{"formula": "Ca2Au2Cu", "sg": "Immm", "xc": "r²SCAN", "mean atomic volume [Å³ per atom]": 22.2}
{"formula": "BaAg2SnS3Se", "sg": "P1", "xc": "r²SCAN", "formation energy from the elements [eV atom⁻¹]": -0.92}